DFT results

| Formula | System | Theory | Remark | Decadic logarithm of the rate coefficient in s⁻¹ for a molecule in the site neighbouring the bond at 25 °C |
|---|---|---|---|---|
| CaMgSi<sub>2</sub>O<sub>6</sub> in the amorphous state | reaction Si-O + NH3 → Si-NH2 + H-O of one molecule with one Si-O bond, attack on the Si of one SiO4 unit, at a 1.65 Å bond selected for a low-lying product, leaving O shared by 1 Si and 2 Mg at 113° and 125° to that bond | transition-state theory on r²SCAN+rVV10 | not checked against measurements; a learned potential made the glass; other bonds change too; may be several orders of magnitude too high; the search is unsure in glasses with a metal; includes the molecule's move from another atom, where it may react more easily; no tunnelling or back reaction | -25.3 |